Simulation summary

At the r²SCAN with HSE06 band edges level, Cl substituting for O (Cl_{O}) in Ag3NSeO3 in No. 161 (remark: further charges may be stable) shows a number of unpaired electrons in the 0 charge state of 1 and a number of unpaired electrons in the -1 charge state of 0.00.